Formula  Symmetry  Functional  Result
monoclinic Rb4Ba2SnSb4  Cc  r²SCAN+rVV10  mean Bader charge (Rb) 0.71 e; mean Bader charge (Ba) 1.30 e; mean Bader charge (Sn) 0.23 e; mean Bader charge (Sb) -1.42 e
orthorhombic K2AgBaBr5  Cmc21  r²SCAN+rVV10  mean Bader charge (K) 0.86 e; mean Bader charge (Ag) 0.44 e; mean Bader charge (Ba) 1.54 e; mean Bader charge (Br) -0.74 e
tetragonal Hf2FeCoRh2Al2  P-4m2  r2SCAN  mean Bader charge (Hf) 1.59 e; mean Bader charge (Fe) -0.91 e; mean Bader charge (Co) -0.92 e; mean Bader charge (Rh) -2.22 e; mean Bader charge (Al) 1.54 e
orthorhombic IrGaGe2  Cmcm  r2SCAN  mean Bader charge (Ir) -1.13 e; mean Bader charge (Ga) 0.62 e; mean Bader charge (Ge) 0.25 e
EuZn2Si2  I4/mmm  r2SCAN  mean Bader charge (Eu) 1.31 e; mean Bader charge (Zn) 0.05 e; mean Bader charge (Si) -0.70 e
rhombohedral Mg2Zr2C  R-3m  r2SCAN  mean Bader charge (Mg) -0.11 e; mean Bader charge (Zr) 1.23 e; mean Bader charge (C) -2.23 e
FrRuCl6  R-3m  r²SCAN+rVV10  mean Bader charge (Fr) 0.92 e; mean Bader charge (Ru) 1.59 e; mean Bader charge (Cl) -0.42 e
monoclinic HgBeS2  Cm  r2SCAN  mean Bader charge (Hg) 0.59 e; mean Bader charge (Be) 1.68 e; mean Bader charge (S) -1.14 e
monoclinic NH4(H3PO4)(H2PO4)  P21/c  r²SCAN+rVV10  mean Bader charge (N) -1.16 e; mean Bader charge (H) 0.60 e; mean Bader charge (P) 3.88 e; mean Bader charge (O) -1.50 e
rhombohedral CaMg3Br8  R-3m  r²SCAN+rVV10  mean Bader charge (Ca) 1.54 e; mean Bader charge (Mg) 1.71 e; mean Bader charge (Br) -0.84 e
orthorhombic NiIn2  Fddd  r2SCAN  mean Bader charge (Ni) -0.46 e; mean Bader charge (In) 0.23 e
In2SnS4  Cmcm  r2SCAN  mean Bader charge (In) 1.43 e; mean Bader charge (Sn) 1.15 e; mean Bader charge (S) -1.00 e
trigonal W2MoTe2S4  P3m1  r²SCAN+rVV10  mean Bader charge (W) 1.49 e; mean Bader charge (Mo) 0.58 e; mean Bader charge (Te) -0.27 e; mean Bader charge (S) -0.75 e
cuprite-type argentous oxide  -  r2SCAN  mean Bader charge (Ag) 0.51 e; mean Bader charge (O) -1.02 e
monoclinic Ba3Eu2Si2N6  C2/c  r2SCAN  mean Bader charge (Ba) 1.35 e; mean Bader charge (Eu) 1.42 e; mean Bader charge (Si) 3.07 e; mean Bader charge (N) -2.17 e
tetragonal Y2Ni4RhSi3  P-4m2  r2SCAN  mean Bader charge (Y) 1.76 e; mean Bader charge (Ni) -0.65 e; mean Bader charge (Rh) -0.68 e; mean Bader charge (Si) -0.08 e
rhombohedral Y2MgP  R-3m  r²SCAN+rVV10  mean Bader charge (Y) 1.49 e; mean Bader charge (Mg) -0.91 e; mean Bader charge (P) -2.07 e
trigonal Ta3Se4S2  P3m1  r²SCAN+rVV10  mean Bader charge (Ta) 1.71 e; mean Bader charge (Se) -0.80 e; mean Bader charge (S) -0.96 e
half-Heusler HfIrBi  F-43m  r2SCAN  mean Bader charge (Hf) 1.73 e; mean Bader charge (Ir) -1.76 e; mean Bader charge (Bi) 0.03 e
tetragonal ordered CaRh2Sb0.5As1.5  P-4m2  r2SCAN  mean Bader charge (Ca) 1.43 e; mean Bader charge (Rh) -0.57 e; mean Bader charge (Sb) 0.34 e; mean Bader charge (As) -0.31 e
monoclinic RbLaW2O8 (rubidium lanthanum tungstate)  C2/m  r2SCAN  mean Bader charge (Rb) 0.88 e; mean Bader charge (La) 2.31 e; mean Bader charge (W) 3.07 e; mean Bader charge (O) -1.17 e
VIr4Ga3  I4/mmm  r2SCAN  mean Bader charge (V) 1.37 e; mean Bader charge (Ir) -0.93 e; mean Bader charge (Ga) 0.78 e
PbIBr  Pnma  r²SCAN+rVV10  mean Bader charge (Pb) 1.13 e; mean Bader charge (I) -0.52 e; mean Bader charge (Br) -0.62 e
hexagonal Nb4C2SbS  P-6m2  r2SCAN  mean Bader charge (Nb) 1.45 e; mean Bader charge (C) -1.88 e; mean Bader charge (Sb) -0.79 e; mean Bader charge (S) -1.27 e
rhombohedral CaMg2Zn2Ga2  R-3m  r2SCAN  mean Bader charge (Ca) 1.39 e; mean Bader charge (Mg) 1.46 e; mean Bader charge (Zn) -0.59 e; mean Bader charge (Ga) -1.56 e
orthorhombic La2Pt9Al  Cmmm  r2SCAN  mean Bader charge (La) 1.77 e; mean Bader charge (Pt) -0.62 e; mean Bader charge (Al) 2.06 e
monoclinic LiTeO2Br  P21/m  r²SCAN+rVV10  mean Bader charge (Li) 0.91 e; mean Bader charge (Te) 2.30 e; mean Bader charge (Br) -0.65 e; mean Bader charge (O) -1.28 e
KSrTaSe4  P21/m  r²SCAN+rVV10  mean Bader charge (K) 0.84 e; mean Bader charge (Sr) 1.54 e; mean Bader charge (Ta) 1.80 e; mean Bader charge (Se) -1.04 e
tetragonal Ru2PdAl3  P4/mmm  r2SCAN  mean Bader charge (Ru) -2.31 e; mean Bader charge (Pd) -1.44 e; mean Bader charge (Al) 2.02 e
orthorhombic Lu3Os  Pnma  r2SCAN  mean Bader charge (Lu) 1.04 e; mean Bader charge (Os) -3.13 e
tetragonal LaCuZnSi2  I-4m2  r2SCAN  mean Bader charge (La) 1.49 e; mean Bader charge (Cu) -0.26 e; mean Bader charge (Zn) 0.03 e; mean Bader charge (Si) -0.63 e
orthorhombic SrCuAl2  Cmcm  r2SCAN  mean Bader charge (Sr) 1.31 e; mean Bader charge (Cu) -2.30 e; mean Bader charge (Al) 0.49 e